- β-Si3N4(0001) with 6.0 NH2 and 6.0 NH per nm², reaction N-SiH2Cl* + NH3 → N-SiH2(NH2)* + HCl (co-reactant's ligand exchange; following N-H* + SiH2Cl2 → N-SiH2Cl* + HCl; the grafted Si is bonded to one NH of the surface), 1.50 nm² cell: r²SCAN+rVV10 interatomic distance of the newly created Si-N bond in the reaction product 1.73 angstrom
- Si(100)-(2×1), with one H on each dimer atom, reaction Si-H* + SiH3(NSi2H6) → Si-NSi2H6* + SiH4 (ligand's swap with surface hydrogen), 1.18 nm² cell: r²SCAN+rVV10 Si–N interatomic distance for the new bond in the product structure 1.75 angstrom
- otherwise H-covered AlN(0001), reaction SiH4(g) + NH2* → NH(SiH3)* + H2(g) (exchange with a surface group; the molecule's Si atom gives one of its own H atoms to the leaving group, and takes the surface's) at a surface Al atom, H on three top atoms in four, a neighbouring Al bears H, 1.00 nm² cell: r²SCAN+rVV10 (remark: the surface rearranged as it relaxed) interatomic distance of the newly created Si-N bond in the reaction product 1.69 angstrom, interatomic distance of the newly created Si-H bond in the reaction product 1.47 angstrom
- a-Si2N2O (NH2: 1.7 nm⁻², OH: 3.4 nm⁻², NH: 3.4 nm⁻²), reaction N-H* + SiH3Cl → N-SiH3* + HCl, A = 1.18 nm² per cell: r²SCAN+rVV10 (remark: its edge-sharing tetrahedra may be unusually reactive; one patch of a glass that a learned potential made; the slab has a lower form) interatomic distance across the newly formed Si–N bond in the relaxed product 1.72 angstrom